When ordered Cd0.75Zn0.25Se [C2/m, no. 12] is calculated with r²SCAN, the ⟨d⟩ from the Se site to its 6 NNs is 2.815 Å.
When Pb6CdSnSe8 [P2/m, no. 10] is calculated with r²SCAN, the ⟨d⟩ from the Se site to its 6 NNs is 3.052 Å.
When MnRh2SeO8 [P2/m, no. 10] is calculated with r²SCAN, the ⟨d⟩ from the Se site to its 6 NNs is 1.932 Å.
When Y3ScGeBiSe2 [Pm, no. 6] is calculated with r²SCAN, the ⟨d⟩ from the Se site to its 6 NNs is 2.963 Å.